Computed values

| Formula | Space group | Method | Computed smallest direct gap [eV] |
|---|---|---|---|
| Sr2SO | Pmma | WC | 1.163 |